Computed values

GGA-PBE gives tetragonal SnCd2SSe2 in I4mm a calculated VBM–CBM gap of 0.0 eV.